According to DFT (r2SCAN), a (001) slab of Al2Ba3Si2 (Immm) (outermost layer Ba, subsurface Si) has a specific surface energy of 0.32 J m⁻².

According to r²SCAN with HSE06 band edges, a gallium self-interstitial (Ga(i)) in Ga4O9Sr3 (P-1) (remark: further charges may be stable) has an E(+3/+1) - E_VBM of 2.45 eV and an E_CBM - E(+3/+1) of 2.19 eV.